DFT results

| Formula | Space group | System | Method | Shortest N-Si interatomic distance [Å] | Shortest N-Mo interatomic distance [Å] | d(N–nearest ideal Mo site) [Å] | Nitrogen hopping distance [Å] |
|---|---|---|---|---|---|---|---|
| cubic trimolybdenum silicide (Mo3Si) | Pm-3n | nitrogen hopping between interstitial positions, at the highest-energy saddle point for 3D diffusion, N coordinated by 1 Si and 3 Mo | r2SCAN | 1.91 | 1.92 | 1.59 | 1.40 |